SiH₃ adsorbed on F-precovered Ru(0001) with 11.8 F atoms per nm², lateral cell area: 1.02 nm² by rev-vdW-DF2 (remark: this method missed its lab check on clean surfaces; an adsorbed state may be short-lived) → formation energy (reference species: SiH₄(g), H₂(g)) -1.02 eV, E_ads − E_ads(clean surface), positive if weaker 1.57 eV
atomic Cl adsorbed on Si-terminated CoSi2(111) precovered with 1.3 iPr-amd per nm², 1.49 nm² cell, iPr-amd: N,N'-diisopropylacetamidinate by RPBE//rev-vdW-DF2 (remark: the same calculation in rev-vdW-DF2 missed its lab check on clean surfaces; the clean surface's cell may differ in width) → E_ads − E_ads(clean surface), positive if weaker -0.10 eV
(0001) face of β-Si₃N₄ bearing 6.0 OH and 6.0 NH per 100 Å², reaction O-H* + AlMe3 → O-AlMe2* + CH4 (first ligand exchange), lateral cell size 1.50 nm² by rev-vdW-DF2//r2SCAN+rVV10 (remark: not checked against measurements) → adsorption energy prior to reaction (negative values indicate binding) -1.02 eV, reaction energy from separated reactants to separated products -1.93 eV, energy of the separated products relative to the separated reactants for the best site identified -2.01 eV, energy of the adsorbed products relative to the separated reactants, prior to desorption -2.16 eV, desorption energy E_des of the gaseous product 0.22 eV
HfO2 (Pca21), Al on Hf's site next to interstitial H, charge +1, spin 1/2, about C1 symmetry, nucleus: O with 2 Hf at 2.04 to 2.13 Å and 1 O at 2.29 Å, with the most spin by r2SCAN on HSE06 geometries (remark: a lower, rearranged state exists; the electron may be partly the host's own; in a test radical the isotropic part was over 25% off the all-electron value) → isotropic hyperfine parameter a for ¹⁷O -74.6 MHz, ¹⁷O anisotropic hfi parameter (A∥ − a)/2 -90.6 MHz
rock salt MgO, Pt_Mg, charge 0, spin 1, about Oh symmetry, nucleus: Mg with 6 O at 2.10 to 2.12 Å, 2.99 Å from the atom with the most spin, mean of 12 alike by DD-PBE0 on HSE06 geometries → C_Q(²⁵Mg) 1.76 MHz, spin density integrated over the atom's Voronoi cell -0.003 electrons
gas-phase dissociative ionization e⁻ + VCl3(NHtBu) → VCl3 + NHtBu⁺ (rearranged) + 2 e⁻ by r2SCAN-D4//ωB97X-D3(BJ) (remark: not checked against measurements) → thermochemical threshold at 0 K 8.17 eV
B1-phase AlN with Mg occupying 12.5% and Zr occupying 12.5% of cation sites, stress-free, Al₃₆Mg₆Zr₆N₄₈ SQS supercell, one configuration by DFT (LDA) (remark: the same calculation in r2SCAN+rVV10 missed its lab check) → relative energy with respect to the wurtzite phase 59.3 meV per formula unit
wurtzite AlN, Tc_Al, spin state with total moment 5 μB for defect charge -1 and 4 μB for defect charge -2 by HISS + one-dimensional multiphonon theory with HSE06 coupling (remark: such values missed their lab check badly, and real capture can be far faster) → direct multiphonon electron capture cross-section at 300 K, charge state -1 3.7e-17 cm²
baddeleyite (ZrO₂), Ta_Zr–Sc_Zr complex, charge +1, spin 1/2, about C1 symmetry, nucleus: Sc with 7 O at 2.06 to 2.27 Å, part of the defect, 2.14 Å from the atom with the most spin by DFT-HSE06 (remark: transition-metal guests' couplings missed their lab check) → A(⁴⁵Sc) principal value of smallest magnitude -12.9 MHz, ⁴⁵Sc A-tensor principal component of intermediate magnitude -13.8 MHz, principal ⁴⁵Sc hyperfine coupling constant (largest in magnitude) -14.3 MHz, core spin-polarisation part of the isotropic HFCC of scandium-45 1.63 MHz
Si₂CN₄ (Aea2, orthorhombic), Kᵢ by DFT-r2SCAN → nearest-neighbour K–C distance, charge state +1 2.66 Å
near-interface V_Ga, fully strained (pseudomorphic) Al₀.₂₅Ga₀.₇₅N on GaN(0001), distance 4.2 Å into the Al₀.₂₅Ga₀.₇₅N from interface 1, Ga-face GaN(0001) against Al₀.₂₅Ga₀.₇₅N, site coordinated by 4 N by HISS (remark: one site in one model; a broken-symmetry spin state; the same calculation in HSE06 missed its lab check) → effective correlation energy U_eff at charge state 0 0.25 eV
hydroxylated α-cristobalite SiO₂(101) (single silanols, 4.9 OH/nm²), band of the antisymmetric C-H stretch of CH3 bonded to N (2 modes per cell) at the reacting site after the step O-HfCl3* + Me2NNH2 → O-HfCl2(NHNMe2)* + HCl (earlier: HfCl4 binds at O-H and loses Cl as HCl), A_cell = 1.6 nm² by rev-vdW-DF2 (remark: the product may have lower forms) → mean bond distance of the stretching bonds 1.097 Å
NiSi2 (Fm-3m), Cu on Si's site by DFT-r2SCAN (remark: not checked against measurements) → defect formation energy of dissolved Cu, chemical potentials fixed by bulk Cu and bulk Si -0.69 eV
wurtzite GaN with P on 2.08% of the anion sites, stress-free, Ga48PN47 cell, single domain by DFT-PBEsol (remark: the same calculation in r2SCAN+rVV10 missed its lab check) → d33 2.6 pm/V, d31 -1.4 pm/V, d15 -3.1 pm/V, d33,f of a substrate-clamped film along the c axis 1.91 pm/V
amorphous In-Ga-Zn oxide (In:Ga:Zn = 3:2:1), In atom (bonded to 5 O; 2.70 Å from the defect) at interstitial H (charge -1; as H on metal; nearest metals Zn at 1.8 Å, In at 1.8 Å, In at 2.7 Å, Zn at 3.3 Å and Zn at 3.3 Å) by DFT-r2SCAN (remark: such values missed their lab check, which had only other elements; a learned potential made the glass; usually not the lowest form at this charge) → QCC C_Q for In-115 204 MHz, quadrupolar asymmetry parameter η_Q 0.59
MoCl₄* → MoCl₃* + Cl* on Mo(110) already carrying 7.1 × 10¹⁴ NH/cm², lateral cell area: 1.12 nm² by harmonic transition-state theory on optB88-vdW//rev-vdW-DF2 (remark: the same calculation in rev-vdW-DF2 missed its lab check on clean surfaces' barriers; the layer rearranges into a higher form than its reference, and a lower one may exist; it may split as it lands; the layer has a lower arrangement that the search missed; the search may have missed a lower arrangement of the layer; may be too fast, as any rise to the separated fragments isn't counted) → log10 k_f(200 °C) in s⁻¹ 9.1, log10 k_f(300 °C) in s⁻¹ 9.8, log10 k_f(400 °C) in s⁻¹ 10.2
Rh(hfac)(CO)₂(ads) → Rh(hfac)(CO)(ads) + CO(ads) on Rh(111) bearing 11.4 Al atoms per square nanometre, 1.57 nm² cell, hfac: hexafluoroacetylacetonate by rev-vdW-DF2 (remark: this method missed its lab check on clean surfaces' barriers; the layer has a lower arrangement that the search missed; the surface itself rearranges; the search may have missed a lower arrangement of the layer) → E_TS − E(gas-phase reactant) -4.79 eV
reaction Hf(CH3O)(MeCp)* → Hf(CH3O)* + (MeCp)* on Si-terminated HfSi(210) (axes b < c < a) by harmonic transition-state theory on RPBE//rev-vdW-DF2 (remark: DFT didn't follow the whole path) → log10 k_f(200 °C) in s⁻¹ -10.9, log10 k_f(300 °C) in s⁻¹ -6.7, log10 k_f(400 °C) in s⁻¹ -3.8, lg(k_rev/s⁻¹) at 300 °C, site-normalised, unit coverages 8.3
gas-phase protolysis Cu(iPr-amd) + N2H4 → Cu(NH2NH) + HiPr-amd, HiPr-amd: N,N'-diisopropylacetamidine, iPr-amd: N,N'-diisopropylacetamidinate by ωB97X-D3(BJ) → change in entropy from reactants to products at 298 K and 1 bar 24.9 J/(mol K)
α-Al2O3 (R-3c), Ag on Al's site, charge -1, spin 1/2, about C1 symmetry, nucleus: O with 3 Al at 1.79 to 1.92 Å and 1 Ag at 2.31 Å, 2.31 Å from the atom with the most spin by r2SCAN on HSE06 geometries (remark: in a test radical the isotropic part was over 25% off the all-electron value) → isotropic hyperfine parameter a for ¹⁷O -4.51 MHz, ¹⁷O anisotropic hfi parameter (A∥ − a)/2 -4.18 MHz
gas-phase reaction Ru(iPr-amd)2(CO)2 → Ru(iPr-amd)(CO)2 + iPr-amd, iPr-amd: N,N'-diisopropylacetamidinato by a collision-limit estimate on ωB97M-V//PBE0-D3(BJ) (remark: not checked against measurements) → upper bound on log10(k∞/s⁻¹) at 400 °C -1.8
low-density a-InGaZnO₄ model with ρ = 5.53 g·cm⁻³, O atom (bonded to 2 In and 1 Ga; 2.93 Å from the defect) at an O vacancy with one H 2.7 Å away (charge -1; as H on metal; the missing O was bonded to 2 In and 1 Zn; the metals nearest to the vacant site are Zn at 1.7 Å, In at 1.7 Å, In at 2.3 Å, Zn at 3.2 Å and In at 3.3 Å) by LAK on r2SCAN geometries (remark: such values missed their lab check; a learned potential made the glass; metals trap two of the electrons, and in HSE06 such forms are almost never as stable as charge +1) → nuclear quadrupole coupling constant C_Q of ¹⁷O 3.93 MHz
In-Ga-O in the amorphous phase (In:Ga at. ratio 1:5), In atom (bonded to 5 O at 2.04 to 2.28 Å), non-defective cell, melt-quench realization 3 by HSE06 on r2SCAN geometries (remark: such values missed their lab check, which had only other elements; a learned potential made the glass; the sign means little, as η is near 1) → QCC C_Q for In-115 -286 MHz
cleavage of the Zr–O bond by aqueous OH⁻ in the Zr(OH)₃-OZr(OH)₃ cluster model of ZrO₂, etchant 1 mol dm⁻³, 1 additional explicit solvent water, hydrolytic cleavage by PBE0-D3(BJ)/SMD//B3LYP-D4 (remark: this method missed its lab check; the change with temperature is unreliable; the metal has fewer neighbors than in many solids, so may react far more easily than its film; the metal may hold too few waters; with so few waters the barrier may be far off; ωB97M-V's barriers on metals are below measured ones; forms with a further bridge, which can be much lower, were left out) → log10 k (Eyring, per bond, k in s⁻¹, 80 °C, 1 M etchant) 5.2
aqueous [VO(C₆H₆O₇)(OH)(H₂O)] complex, octahedral, singlet, ligand bound by 1 alcohol O and 2 carboxyl O, protonated at carboxyl O ×2; ligand, in any protonation state: citrate by B3LYP-D4/C-PCM with 12 explicit outer waters → number of solute–outer water hydrogen bonds with the solute as acceptor 7
otherwise clean Ge(001)-2×1, reaction SiH2Cl* → SiH2* + Cl* (decomposition of an adsorbed fragment; the group's Cl moves to a surface Ge atom that is bonded to its site, and its Si atom bonds to a surface Ge atom that is bonded to its site) at neighbouring atoms of two dimers in one row (Ge-SiH2Cl and Ge-Cl), 2.56 nm² cell by HSE06-D3(BJ)//r2SCAN+rVV10 (remark: not checked against measurements; the reference surface relaxed to a lower form) → reaction energy 0.31 eV, reaction energy to the product at the most stable site found 0.17 eV
sphalerite-structure Al₀.₇₅Sc₀.₂₅N:(Mg,Si) with 8.33 at.% Mg and 8.33 at.% Si relative to all cations, stress-free, Al₂₈Sc₁₂Si₄Mg₄N₄₈ SQS supercell, one configuration by HSE06 on r2SCAN+rVV10 geometries (remark: not checked against measurements) → valence band top measured from that of the wurtzite phase, using anion alignment 0.03 eV, CBM offset from the wurtzite phase with alignment at the anions -0.46 eV
amorphous HfF₄, reaction Hf(C2H5)3* + F* + Zn(C2H5)2(g) → Hf(C2H5)4* + ZnF(C2H5)(g) at a top Hf atom (originally bonded to 6 F), A = 1.39 nm² per surface cell by rev-vdW-DF2//r2SCAN+rVV10 (remark: not checked against measurements; one site of one small amorphous model) → ligand-uptake reaction energy 2.09 eV
fluorite CeO₂, Feᵢ by r2SCAN with HSE06 band edges (remark: a lower state may be missing; a charge may not be stable; a further charge may be stable) → most positive stable charge state 6 e
bare, unpassivated NiSi(010) (space group No. 62, Pnma setting, b shortest), O atom (bonded to C and Al, and to Si of the surface) of intact adsorbed AlMe2(OiPr), adsorbed at a surface density of 0.44 × 10¹⁴ per cm² by r2SCAN ΔSCF on r2SCAN+rVV10 geometries (remark: its lab check passed, but had no case like this; the thin slab distorts; the surface is metastable, as it has a lower form; at best metastable, as a reacted form is lower) → BE(O 1s) relative to the Fermi edge with single-line experimental calibration 532.59 eV
a 4-atom Sn cluster on Si(111), with one CH3 on each top Si atom, lowest form found, unreacted with the surface by rev-vdW-DF2 (remark: the same calculation in r2SCAN+rVV10 missed its lab check; may include a change of the surface itself) → energy cost of splitting off one atom as an isolated adatom 3.31 eV
Ga₂O₃ (R3̄c, rhombohedral), α-Al2O3 structure type, tensile axis ∥ [0001], other σ_ij = 0 by DFT-r2SCAN → small-strain Young's modulus 318 GPa